Computed values

We ran r²SCAN on Ti₄Mn₅Al (space group P4/mmm, tetragonal) and found that its mean Bader basin volume (Ti) is 10.5 Å³, its mean Bader basin volume (Mn) is 17.0 Å³ and its mean Bader basin volume (Al) is 11.8 Å³.
When Y₂IrPdAl₄ (space group Amm2, orthorhombic) is calculated with r²SCAN, the mean Bader basin volume (Y) is 16.0 Å³, the mean Bader basin volume (Ir) is 37.5 Å³, the mean Bader basin volume (Pd) is 31.6 Å³ and the mean Bader basin volume (Al) is 12.8 Å³.
When Mg₄AuIn₂ (space group I4/mmm, tetragonal) is calculated with r²SCAN, the mean Bader basin volume (Mg) is 7.9 Å³, the mean Bader basin volume (Au) is 49.8 Å³ and the mean Bader basin volume (In) is 36.9 Å³.
When Ag₆Se₂S (space group P4₂/mnm, tetragonal) is calculated with r²SCAN, the mean Bader basin volume (Ag) is 22.2 Å³, the mean Bader basin volume (Se) is 28.5 Å³ and the mean Bader basin volume (S) is 19.6 Å³.
We ran r²SCAN on Ni₂InSn₂ (space group Pmmn, orthorhombic) and found that its mean Bader basin volume (Ni) is 14.3 Å³, its mean Bader basin volume (In) is 18.4 Å³ and its mean Bader basin volume (Sn) is 21.5 Å³.
We ran r²SCAN on Ti₂FeIr₂AgAl₂ (space group P4̄m2, tetragonal) and found that its mean Bader basin volume (Ti) is 9.2 Å³, its mean Bader basin volume (Fe) is 14.4 Å³, its mean Bader basin volume (Ir) is 25.8 Å³, its mean Bader basin volume (Ag) is 17.7 Å³ and its mean Bader basin volume (Al) is 6.3 Å³.
We ran r²SCAN on Y2TiPt9 (space group P4/mmm) and found that its mean Bader basin volume (Y) is 12.1 Å³, its mean Bader basin volume (Ti) is 8.8 Å³ and its mean Bader basin volume (Pt) is 18.3 Å³.
When YBiRu₂O₇ (space group Imma, orthorhombic) is calculated with r²SCAN, the mean Bader basin volume (Y) is 12.2 Å³, the mean Bader basin volume (Bi) is 16.3 Å³, the mean Bader basin volume (Ru) is 11.1 Å³ and the mean Bader basin volume (O) is 12.0 Å³.
We ran r²SCAN on La₂InGe₂ (space group Pbam, orthorhombic) and found that its mean Bader basin volume (La) is 24.4 Å³, its mean Bader basin volume (In) is 32.6 Å³ and its mean Bader basin volume (Ge) is 25.8 Å³.
When HfNb₄S₈ (space group P6₃/mmc, hexagonal) is calculated with r²SCAN, the mean Bader basin volume (Hf) is 12.5 Å³, the mean Bader basin volume (Nb) is 13.4 Å³ and the mean Bader basin volume (S) is 22.7 Å³.
When P11H3 (space group Cm) is calculated with r2SCAN+rVV10, the mean Bader basin volume (P) is 22.0 Å³ and the mean Bader basin volume (H) is 8.6 Å³.
We ran r²SCAN on Cr₂MnRu (space group Pmmm, orthorhombic) and found that its mean Bader basin volume (Cr) is 12.0 Å³, its mean Bader basin volume (Mn) is 11.6 Å³ and its mean Bader basin volume (Ru) is 18.3 Å³.